Computed values

Q: What does DFT-PBEsol give for CaZnSn (10-10) (P6₃mc) (slab thickness = 16.0 Å)?
A: The surface energy is 1.27 J/m².

Task: estimate the DFT-HSE06 result for CaMnF₆ (1 0 0) (C2/m) (slab thickness = 11.7 Å).
Answer: surface energy 0.30 J/m²

Q: What does DFT-HSE06 give for Ir₈Pt (1 0 0) (I4/mmm) (slab thickness = 12.2 Å) (remark: doubtful: it includes the strain energy of another functional's geometry)?
A: The surface energy is 3.30 J/m².

Task: estimate the DFT-HSE06 result for Mg₂YPd₄Al (11-20) (R-3m) (slab thickness = 9.0 Å) (remark: doubtful: it includes the strain energy of another functional's geometry).
Answer: surface energy 1.10 J/m²

Q: What does optB88-vdW give for the (11-20) surface of Ti2PtAgAl2 (P-6m2) (6.6 Å film) (remark: doubtful: it includes the strain energy of another functional's geometry)?
A: The surface energy is 1.69 J/m².

Q: What does DFT (LDA) give for Ag₂SnS₂Se (1 0 0) (Cmc2₁) (slab thickness = 18.3 Å) (remark: doubtful: it includes the strain energy of another functional's geometry)?
A: The surface energy is 0.27 J/m².

Q: What does vdW-DF2 give for Ca₂Pb (1 0 0) (Pnma) (slab thickness = 11.0 Å) (remark: doubtful: it includes the strain energy of another functional's geometry)?
A: The surface energy is 0.51 J/m².

Q: What does DFT-HSE06 give for PtAu₄ (1 0 1) (I4/m) (slab thickness = 10.3 Å) (remark: doubtful: it includes the strain energy of another functional's geometry)?
A: The surface energy is 1.18 J/m².

Q: What does HSE12s give for TiAuAl (11-20) (P6₃/mmc) (slab thickness = 4.4 Å) (remark: doubtful: it includes the strain energy of another functional's geometry)?
A: The surface energy is 1.65 J/m².

Task: estimate the DFT-HSE06 result for Ru₂CoNi₂Al₅ (1 1 0) (P4mm) (slab thickness = 8.3 Å) (remark: doubtful: it includes the strain energy of another functional's geometry).
Answer: surface energy 2.19 J/m²

Q: What does DFT-PBEsol give for the (11-20) surface of BaPtZn (P63/mmc) (6.6 Å film)?
A: The surface energy is 0.82 J/m².

Q: What does DFT-PBEsol give for ordered Ta₀.₁Nb₀.₉ (1 1 0) (P4/mmm) (slab thickness = 9.2 Å)?
A: The surface energy is 2.34 J/m².

Task: estimate the r²SCAN-L result for Sc₄Ir₂Pt (10-11) (R-3m) (slab thickness = 7.7 Å) (remark: doubtful: it includes the strain energy of another functional's geometry).
Answer: surface energy 1.65 J/m²

Q: What does MACE-MPA-0 (machine-learned potential) give for Sr₃BeN₂O (1 1 0) (P4/mmm) (slab thickness = 13.2 Å)?
A: The surface energy is 0.54 J/m².

Task: estimate the HSEsol result for Ag₅Al (10-10) (P-62m) (slab thickness = 12.8 Å) (remark: doubtful: it includes the strain energy of another functional's geometry).
Answer: surface energy 1.11 J/m²

Task: estimate the DFT-r2SCAN result for AuAgSb (1 1 0) (F-43m) (slab thickness = 18.2 Å).
Answer: surface energy 0.52 J/m²

Q: What does DFT-PBEsol give for Ta₅Pd (1 1 0) (P4/mmm) (slab thickness = 7.0 Å)?
A: The surface energy is 2.62 J/m².

Q: What does DFT-HSE06 give for Ga₂Al₂NP₃ (0 1 0) (Cm) (slab thickness = 5.5 Å)?
A: The surface energy is 0.90 J/m².

Q: What does DFT (LDA) give for the (11-20) surface of Ir2Rh7 (P-31m) (7.0 Å film) (remark: doubtful: it includes the strain energy of another functional's geometry)?
A: The surface energy is 3.21 J/m².

Task: estimate the r²SCAN+D3(BJ) result for the (010) surface of Sc6Se5S (C2/m) (11.4 Å film).
Answer: surface energy 1.08 J/m²

Task: estimate the DFT-r2SCAN result for the (101) surface of Ni8Sb (I4/mmm) (12.9 Å film) (remark: doubtful: it includes the strain energy of another functional's geometry).
Answer: surface energy 2.06 J/m²

Q: What does DFT-HSE06 give for the (010) surface of NaSnF2Br (P21/m) (8.1 Å film) (remark: doubtful: it includes the strain energy of another functional's geometry)?
A: The surface energy is 0.15 J/m².

Task: estimate the DFT-PBEsol result for W₄Rh₅Zn (1 0 1) (P4/mmm) (slab thickness = 5.4 Å).
Answer: surface energy 3.15 J/m²

Task: estimate the DFT-PBEsol result for In₆HgTe₄ (1 1 0) (P-1) (slab thickness = 8.1 Å).
Answer: surface energy 0.23 J/m²